Calculations on a (101) slab of RuNiSi4 (about 13 Å thick ({111} on the underlying cubic axes), with Al for the outermost Si) with LDA yield a vacuum work function of 4.3 eV.
Calculations on FeNiB2(010) surface in Pmn21 (10.2 Å film) with PBE (remark: doubtful) yield a DOS within ~0.2 eV of EF of 0.643 states/eV per atom.
Calculations on Ca2SeTe(11-20) surface in R3m (9.5 Å film) with HSE06@PBE yield an E_vac − E_CBM of 2.5 eV.
Calculations on neutral antisite Se on the Te sublattice (6-fold site) in Sb4Se3Te3 in P-1 (30-atom cell, from the pure elements) with LDA yield an E_form of -0.3 eV.
Calculations on elpasolite cesium sodium lanthanum chloride in Fm-3m with HSE03 yield a theoretical width of the largest electronic gap close to EF of 6.363 eV and a theoretical energy gap between occupied and unoccupied states of 6.363 eV.
Calculations on Rh2O3(II)-type aluminium oxide(100) surface (7.1 Å film) with PBE yield a γ_surf of 1.2 J/m2. Measurements on Al2O3 (phase not stated) find a mean surface energy of 0.905 J/m² (polycrystal).
Calculations on MnFePdSi(110) surface in F-43m (4.1 Å film) with PBEsol yield a vacuum work function of 4.6 eV.
Calculations on a sheet of W2MoS3Se3 with PBE yield a cell parameter a of 3.255 angstrom, a lattice constant b of 16.88 angstrom and a distance between the outermost atomic planes of 3.438 angstrom.
With LDA, we obtain for a 2D sheet of As4P3Br3 (remark: doubtful) an E_vac − E_CBM of 4.8 eV.
Calculations on a neutral O interstitial in Pb3STe2 in I4/mmm (30-atom cell) with PBEsol yield a theoretical width of the largest electronic gap close to EF of 0.558 eV and a theoretical energy gap between occupied and unoccupied states of 0.000 eV.
Calculations on RhPt in R-3m with PBEsol yield a cell parameter a of 2.725 angstrom, a unit cell dimension c of 13.31 angstrom, a crystal density of 17.35 g/cc, a mean NN distance of 2.719 angstrom and a minimum interatomic distance of 2.719 angstrom.
Calculations on a 2D sheet of SnGeSb4Te8 in P2/m (2 layers) with HSE06@PBE yield an E_vac − E_CBM of 4.1 eV.
With PBE, we obtain for GeSiO4(110) surface in I41md (6.5 Å film) a mean NN distance of 1.776 angstrom, a slab thickness d between the centres of the outermost atoms of 6.249 angstrom and a minimum interatomic distance of 1.714 angstrom.
With PBEsol, we obtain for a (11-20) slab of caesium hexafluorobismuthate (about 8 Å thick) an E_vac − E_CBM of 6.2 eV.
With PBE, we obtain for a neutral Si vacancy (site 2 of 5) in SnSi5Ge6 in Pm (24-atom cell, from the pure elements) (remark: doubtful) an E_form of 2.1 eV.
Calculations on a neutral F interstitial in HfZrGe2O8 in C2 (24-atom cell, from the pure elements) with r2SCAN yield an E_form of 1.6 eV.
With LDA, we obtain for Pt2Ni3 in C2/m a formation energy of 0.0 eV atom⁻¹.
With PBEsol, we obtain for neutral antisite Hg on the Te sublattice in Hg2SeTe in P3m1 (36-atom cell, from the pure elements) an E_form of 1.3 eV.
Calculations on C16 Zr2Rh(101) surface (4.2 Å film) with r2SCAN yield a vacuum work function of 3.6 eV.
With r2SCAN, we obtain for GeSiCSn(11-20) surface in P3m1 (5.6 Å film) a DOS within ~0.2 eV of EF of 0.230 states/eV per atom.
Calculations on a 2D sheet of HgSbSeS2 with PBEsol yield an average electron effective mass of 0.30 m₀.
With PBEsol, we obtain for a neutral Ga-on-In antisite (site 4 of 4) in In4Ga2P3As3 in Cm (36-atom cell) a theoretical energy gap between occupied and unoccupied states of 0.183 eV.
With HSE06@PBE, we obtain for Al2GaB3N6 in Cm a theoretical bandgap of 4.4 eV.
Calculations on a neutral vacant Y site (site 2 of 2) in LaY3P4 in I4/mmm (32-atom cell, from the pure elements) with vdW-DF-C09 (remark: doubtful: it includes the strain energy of another functional's geometry) yield an E_form of 7.5 eV.